Calculated properties

* amorphous In-Ga oxide (In:Ga = 1:2), O atom (neighbours Ga at 1.84 Å (which has 5 O), Ga at 1.94 Å (5 O), Ga at 2.16 Å (4 O); 2.45 Å from the defect) at an O vacancy holding two H (charge 0; as two H on metals; the missing O was bonded to 3 Ga; nearest metals Ga at 1.9 Å, Ga at 2.3 Å, Ga at 2.7 Å, Ga at 3.0 Å and Ga at 3.3 Å): r2SCAN (remark: not checked against measurements; a learned potential made the glass; includes a lasting rearrangement of the glass; with the core hole its sign may differ) O 1s binding energy shift without final-state effects, relative to the O average in the defect-free film -0.36 eV, initial-state O 1s core-level binding energy shift relative to the same atom in the defect-free structure -0.68 eV
* gaseous BMe2(CH2Ph), name: (benzyl)dimethylborane: PBE0-D3(BJ)//ωB97X-D3(BJ) (remark: not checked against measurements; the ion is at best metastable) adiabatic electron affinity (rearranged anion) -0.32 eV, VDE of the rearranged anion 0.60 eV
* the gas-phase abstraction AlH(CH3)2 + Br → Al(CH3)2 + HBr: ωB97X-D3(BJ) reaction entropy change ΔS at 298 K and a pressure of 1 bar 17.5 J/(mol K), ZPE correction to ΔH_rxn -3.0 kJ/mol
* complex of one oxygen vacancy and 2 hydrogen atoms near the a-Al₂O₃/a-InGa₃Zn₂O₈ interface, 0.7 Å into the amorphous Al2O3 from interface 1: HSE06 (remark: one site in one model; includes a wider rearrangement of the stack; an unsure charge correction; a lower structure may be missing; not checked against measurements) total energy gain from adding 2 free H atoms, charge state +2 throughout 3.80 eV
* gold (Au) (space group Fm3̄m): r2SCAN B_0 154 GPa [observed: bulk modulus = 173 GPa (fcc)]
* the transition state of the gas-phase addition MoO2(acac)2 + NH3 → Mo(NH2O)(acac)2(OH), triplet path; acac: acetylacetonate: ωB97X-D3(BJ) imaginary frequency magnitude 1161 cm-1, molybdenum–nitrogen interatomic distance for the additional bond joining the reactants 2.97 angstrom, Mo-N Mayer bond order (extra bond between the reactants) 0.13, total Hirshfeld charge of the reactant 1 fragment -0.41 e, net unpaired spin population on the atoms from the first reactant 1.71
* Si vacancy near the interface of nitrided SiO₂ on the polar faces of 4H-SiC, 6.4 Å into the 4H-SiC from interface 2, the C face, (000-1), of 4H-SiC against nitrided SiO2, at a site bonded to 4 C: HSE06 (remark: one site in one model; a metastable level; the defect moves or rebonds away from this site; this method missed its lab check) position of the +1/-1 charge transition level relative to the valence-band maximum of 4H-SiC 2.03 eV
* Si(100)-(2×1):F with F–Si–Si–F dimers, surface Si atom (bonded to 3 Si, and to N of the adsorbate; 1.4 Å below the adsorbate-free surface's top heavy atom) beside reacted Sn(NMe2)4 (split into C6H18FN3Sn (with F from the slab, with no bond to the surface) and C2H6N (on Si)), coverage 0.85 per nm²: r²SCAN on r²SCAN+rVV10 geometries (remark: other products may be lower) Bader charge on Si in the ground state 1.05 e, Si Bader charge (core-hole state, incl. hole charge) -0.20 e